Computed values

At the r²SCAN+rVV10 level, Co(0001) slab, initially bare, with Cl surface coverage of 9.5 atoms per square nanometre (0.63 nm^2 surface supercell) (remark: from a provisional projection) shows an avg. Cl-Co ICOHP (fcc hollow, added Cl bonded to 3 Co) of -1.53 eV and an average order of the Cl–Co bonds as given by ICOBI for added chlorine occupying an fcc hollow and attached to 3 Co of 0.23.